Computed values

Task: estimate the HSE06 result for orthorhombic SnPb₃S₃Se (Pmmm, No. 47) (remark: doubtful: it includes the strain energy of another functional's geometry).
Answer: Pb₄S₃Se–Sn₄S₃Se mixing energy (Pmmm endmembers as reference) -0.002 meV atom⁻¹

Q: What does WC give for orthorhombic Sn₂Pb₂S₃Se (Pmmm, No. 47) (remark: doubtful: it includes the strain energy of another functional's geometry)?
A: The Pb₄S₃Se–Sn₄S₃Se mixing energy (Pmmm endmembers as reference) is 10.95 meV atom⁻¹.